Simulation summary

Si(100)-(2×1) with Cl-Si-Si-Cl dimers versus OH-terminated amorphous SiO2 (4.1 groups/nm²), initial uptake of SiCl4 with no inhibitor, precursor pressure at the surface 10 Pa
functional: transition-state theory on HSE06-D3(BJ)//r2SCAN+rVV10 (no better than guessing on published processes)
remark: r2SCAN+rVV10 missed its lab check on sticking probabilities; first steps on ideal surfaces, not a film's selectivity; one patch of a glass that a learned potential made; the reference surface relaxed to a lower form; the slab has a lower form; this approach missed its lab check on selectivity
log10 of the uptake rate on Cl-terminated Si over that on SiO2 (400 °C): -21.7